First-principles data

Compound; System; Functional; Remark; Reaction energy (from the separated reactants to the adsorbed products) [eV]
a-WO₃ surface (4.1 OH nm⁻²) representing the native oxide of tungsten; "reaction Hf(NMe2)4 → HfC8H24N4(H2)* (in which the surface's O-H bond parts, with what it took from the surface in brackets; Hf(NMe2)4 = tetrakis(dimethylamido)hafnium), 1.46 nm² cell"; HSE06-D3(BJ)//r2SCAN+rVV10; "not checked against measurements; one patch of a glass that a learned potential made"; -3.72
W (110), bare; "reaction Mo(MeCp)(CO)2(NO) → Mo(MeCp)(CO)(NO)* + CO* (Mo(MeCp)(CO)2(NO) = dicarbonyl(methylcyclopentadienyl)(nitrosyl)molybdenum) at a full inhibitor layer of acetic acid (bound by AcOH → C2H3O2* + ½ H2; 7.4 per nm²), less one molecule per cell,, 1.48 nm² cell"; optB88-vdW//r2SCAN+rVV10; "not checked against measurements; other bonds change too; the inhibitors move aside, over an unknown barrier"; -0.08